Li5Zn2Si2 in P-3m1, No. 164
functional: r2SCAN+rVV10
intraband plasma frequency maximised over crystal directions: 4.12 eV
plasma frequency anisotropy (ωp,max − ωp,min): 0.39 eV

TeSeO4 in P42/m, No. 84
functional: DFT-HSE06
computed smallest direct band-gap energy Eg,dir: 4.91 eV